Crystal, Symmetry, Theory, Enthalpy of formation [eV/atom]
Hg3ZnBeSe5, P1, r2SCAN+rVV10, -0.48
Zr3ON, R-3, r2SCAN, -1.95
Re2Al2GeSi, P4mm, r2SCAN, -0.36
ordered Sn0.5Ge0.5Te0.5S0.5, R3m, r2SCAN, -0.20
Nb2MnFe2Si, Cmcm, r2SCAN, -0.36
ScClF2, C2/m, HSE06+D3, -3.55
TaTeI3, C2/c, HSE06, -0.53
ZnGa6ON6, P6_3, r2SCAN, -0.77